Calculated properties

wurtzite GaN containing 20.8 at.% scandium relative to total cations, stress-free, one quasi-random Ga38Sc10N48 cell, lowest unconstrained path found for polarization reversal in 48 formula units by HSE06 on r²SCAN+rVV10 geometries (remark: not checked against measurements) => ferroelectric switching barrier 89.5 meV per formula unit
isolated neutral Fe–Y atom pair, lowest electronic state found, relative to the separate atoms by scalar-relativistic Hartree-Fock (remark: not checked against measurements) => E_int at R = 1.2 Å 42.94 eV, E_int at R = 1.3 Å 28.80 eV, E_int at R = 1.4 Å 19.76 eV, E_int at R = 1.5 Å 14.02 eV, E_int at R = 1.6 Å 10.45 eV, E_int at R = 1.8 Å 6.154 eV
adsorption structure of CF₃COOH on bare, non-hydroxylated α-Al₂O₃(0001), coverage 0.73 per nm², intact by ωB97M-V//r²SCAN+rVV10 (remark: not checked against measurements; at best metastable, as a reacted form is lower in r2SCAN+rVV10; a bond of the surface opens) => ΔE_ads (negative means binding) -1.34 eV
ferroelectric orthorhombic (Pca2_1) Hf₀.₅Zr₀.₅O₂(001) sandwiched between short-circuited Rh(001) electrodes, 8 cation planes thick, ordered alloy, fcc Rh strained to fit the film, abrupt single-domain model, polarization counted from cubic fluorite by PBEsol on r²SCAN+rVV10 geometries (remark: not checked against measurements; the electrode is strained by up to 6.2%; an electrode reconstructed) => through-thickness electric field in the film (positive along P, negative against it) 2.1 MV/cm